DFT results

Calculations on the O primary knock-on atom (PKA) in IGZO (InGaZnO₄) (layered structure with Ga/Zn ordering, lattice parameters b < a < c, bonded to 1 Ga and 3 In, 182-atom cell, 0 K, knock-on direction roughly 3° off [001], 56° away from the nearest bond direction, path passing 1.7 Å from the O atom 4.5 Å ahead, one trajectory after a 15.7 eV recoil) with r²SCAN molecular dynamics (remark: may be off, as a trajectory didn't conserve energy well) yield a distance of the primary knock-on atom (PKA) from its initial position at 311.51 fs of 5.54 Å and a distance of the primary knock-on atom (PKA) from its initial position at 469 fs of 5.49 Å. Calculations on the W primary knock-on atom (PKA) in tungsten disulfide (WS₂) (2H, PKA with 6 S neighbours, 150 atoms, T = 0 K, r2SCAN+rVV10 lattice, direction [-0.32 1 -0.68 -0.47], 16° from the closest bond vector, passing 0.7 Å from the S atom 2.3 Å ahead, one run with E_PKA = 18.8 eV) with r²SCAN molecular dynamics yield a distance of the primary knock-on atom (PKA) from its initial position at 10.43 fs of 0.45 Å, a distance of the primary knock-on atom (PKA) from its initial position at 13.2 fs of 0.56 Å, a distance of the primary knock-on atom (PKA) from its initial position at 19.3 fs of 0.78 Å, a distance of the primary knock-on atom (PKA) from its initial position at 28.46 fs of 1.04 Å, a distance of the primary knock-on atom (PKA) from its initial position at 42.08 fs of 1.37 Å and a distance of the primary knock-on atom (PKA) from its initial position at 62.05 fs of 1.83 Å. With r²SCAN molecular dynamics, we obtain for the Sb primary knock-on atom (PKA) in aluminum antimonide (AlSb) (space group F4̄3m) (primary knock-on atom with 4 bonds to Al, given 14.3 eV of kinetic energy along [1 0.08 0.09], 55° from head-on with a bonded neighbor, aimed 1.6 Å wide of the Al atom 4.9 Å ahead, one 144-atom simulation at 0 K) a distance of the primary knock-on atom (PKA) from its initial position at 79.24 fs of 2.91 Å, a distance of the primary knock-on atom (PKA) from its initial position at 116.91 fs of 3.67 Å, a distance of the primary knock-on atom (PKA) from its initial position at 170.47 fs of 4.07 Å, a distance of the primary knock-on atom (PKA) from its initial position at 258.13 fs of 4.33 Å, a distance of the primary knock-on atom (PKA) from its initial position at 384.74 fs of 4.81 Å and a distance of the primary knock-on atom (PKA) from its initial position at 574.66 fs of 5.35 Å. Calculations on the Te primary knock-on atom (PKA) in antimony(III) telluride (Sb₂Te₃) (tetradymite-type host, struck atom bonded to 6 Sb, 140-atom supercell, 0 K, lattice from r2SCAN+rVV10, kick about 3° from [112̄0], 45° from a neighbour bond, straight-line path 0.2 Å from the Te atom 4.3 Å ahead, one MD trajectory after a 22.6 eV recoil) with r²SCAN molecular dynamics yield a distance of the primary knock-on atom (PKA) from its initial position at 882.11 fs of 4.06 Å and a distance of the primary knock-on atom (PKA) from its initial position at 1324.61 fs of 4.06 Å. Calculations on a recoiling O atom in Si2N2O (sinoite structure, axes c < b < a, bonded to 2 Si, 200-atom cell at 0 K, kicked about 3° off [001], 79° from pointing at a bonded neighbour, on a line that passes 0.2 Å from the O atom 4.8 Å ahead, one trajectory after a recoil of 17.2 eV) with r²SCAN molecular dynamics (remark: may be off, as a trajectory didn't conserve energy well) yield a distance of the primary knock-on atom (PKA) from its initial position at 28 fs of 2.72 Å, a distance of the primary knock-on atom (PKA) from its initial position at 41.03 fs of 3.45 Å, a distance of the primary knock-on atom (PKA) from its initial position at 63.31 fs of 3.83 Å, a distance of the primary knock-on atom (PKA) from its initial position at 93.11 fs of 4.39 Å, a distance of the primary knock-on atom (PKA) from its initial position at 140.43 fs of 4.56 Å and a distance of the primary knock-on atom (PKA) from its initial position at 210.65 fs of 4.74 Å. Calculations on the Si primary knock-on atom (PKA) in silicon nitride (Si₃N₄) (β-Si₃N₄, CN = 4 (N), 182 atoms, T = 0 K, recoil along the Miller–Bravais direction [-0.54 0.06 0.49 -1], 34° from the closest bond vector, passing 0.3 Å from the Si atom 3.0 Å along the path, one MD run at E_PKA = 97.2 eV) with r²SCAN molecular dynamics yield a distance of the primary knock-on atom (PKA) from its initial position at 3.5 fs of 0.87 Å, a distance of the primary knock-on atom (PKA) from its initial position at 4.89 fs of 1.18 Å, a distance of the primary knock-on atom (PKA) from its initial position at 7.42 fs of 1.70 Å, a distance of the primary knock-on atom (PKA) from its initial position at 10.86 fs of 2.24 Å, a distance of the primary knock-on atom (PKA) from its initial position at 16.36 fs of 2.67 Å and a distance of the primary knock-on atom (PKA) from its initial position at 24.74 fs of 3.14 Å. Calculations on the Ga primary knock-on atom (PKA) in GaInAs₂ (CuAu-ordered ZB, knock-on atom with 4 As neighbours, 144-atom box at 0 K, near-[111] recoil (≈3° off), 5° off the nearest bond, undeflected path passing 0.2 Å from the As atom 2.5 Å ahead, single 13.1 eV recoil run) with r²SCAN molecular dynamics yield a distance of the primary knock-on atom (PKA) from its initial position at 654.39 fs of 0.73 Å and a distance of the primary knock-on atom (PKA) from its initial position at 976.89 fs of 0.48 Å. Calculations on a recoiling O atom in SiO2 (α-quartz structure, bonded to 2 Si, 180-atom cell at 0 K, kicked about 3° off [10-10], 28° from pointing at a bonded neighbour, on a line that passes 0.8 Å from the Si atom 1.4 Å ahead, one trajectory after a recoil of 35.7 eV) with r²SCAN molecular dynamics yield a distance of the primary knock-on atom (PKA) from its initial position at 2.71 fs of 0.54 Å, a distance of the primary knock-on atom (PKA) from its initial position at 3.83 fs of 0.72 Å, a distance of the primary knock-on atom (PKA) from its initial position at 5.74 fs of 0.95 Å, a distance of the primary knock-on atom (PKA) from its initial position at 8.84 fs of 1.28 Å, a distance of the primary knock-on atom (PKA) from its initial position at 12.82 fs of 1.69 Å and a distance of the primary knock-on atom (PKA) from its initial position at 18.37 fs of 2.20 Å.